Formula  Symmetry  Case  Theory  N(E) within ~0.2 eV of EF [states/eV per atom]  Mean Fermi speed [10⁵ m/s]
PdCu  R3̄m  at p = 3 GPa  DFT (PBEsol)  0.465  6.442